Calculated properties

[HSE06 on r²SCAN geometries] amorphous-phase InGaZnO₄, O atom (bonded to 2 Ga and 1 Zn; 3.73 Å from the defect) at interstitial H (charge +1; as a hydroxyl; nearest metals Ga at 2.5 Å, Ga at 2.6 Å, In at 2.6 Å, Ga at 2.9 Å and Zn at 3.1 Å) (remark: such values missed their lab check; a learned potential made the glass): NQCC C_Q for ¹⁷O = 4.92 MHz